With r²SCAN+rVV10, we obtain for the band of the O-H stretch of weakly hydrogen-bonded OH bonded to Hf and Si (one mode per cell) at the reacting site after the step B-O-H* + Hf(NMe2)4 → B-O-Hf(NMe2)3* + HNMe2 (earlier: BCl3 binds at O-H and loses Cl as HCl, then H2O replaces the grafted group's Cl with OH, releasing HCl (twice)) on α-cristobalite SiO₂(101) surface with 4.9 single silanol groups per nm² (1.6 nm² per periodic cell) (remark: not checked against measurements; the product may have lower forms) an IIR per cell (E ⊥ surface) of 53 km/mol.
Calculations on the band of the antisymmetric Si-Cl stretch of Cl bonded to Si (one mode per cell) at the reacting site after the step SiHCl3(g) → SiHCl2* + Cl* (at two bonded surface atoms (bare Ge and bare Ge)) on otherwise hydrogen-terminated Si(110) surface (1.3 nm² per periodic cell) with PBEsol (remark: not checked against measurements; the product may have lower forms) yield an IIR per cell (E ⊥ surface) of 0.1 km/mol.